First-principles data

HfWV2C4 (space group C2/m) by BEEF-vdW → formation enthalpy -0.42 eV per atom